First-principles data

Q: What does r²SCAN+rVV10 give for C₆I₂Se₂Sr₃ (P3̄m1, no. 164)?
A: The bulk modulus B is 53 GPa.

Task: estimate the r²SCAN result for elpasolite Cl₆Cs₂LaNa.
Answer: bulk modulus B 20 GPa